Calculated properties

We ran harmonic transition-state theory on r2SCAN+rVV10//rev-vdW-DF2 on the H-transfer step from adsorbed CH3CHOH to the Ru(0001) surface, CH3CHOH* → CH3CHO* + H* (remark: the same calculation in rev-vdW-DF2 missed its lab check on barriers) and found that its log10 of the forward rate constant in s⁻¹ (200 °C) is 7.0, its log10 of the forward rate constant in s⁻¹ (300 °C) is 8.1, its log10 of the forward rate constant in s⁻¹ (400 °C) is 8.9 and its log10 of the backward rate constant in s⁻¹ (300 °C, per site at unit coverages) is 2.3.
When the reaction SiH2F* → SiHF* + H* on Mo(111) is calculated with harmonic transition-state theory on optB88-vdW//rev-vdW-DF2 (remark: the same calculation in rev-vdW-DF2 missed its lab check on barriers), the log10 of the forward rate constant in s⁻¹ (200 °C) is 10.2, the log10 of the forward rate constant in s⁻¹ (300 °C) is 10.7, the log10 of the forward rate constant in s⁻¹ (400 °C) is 11.1 and the log10 of the backward rate constant in s⁻¹ (300 °C, per site at unit coverages) is 8.7.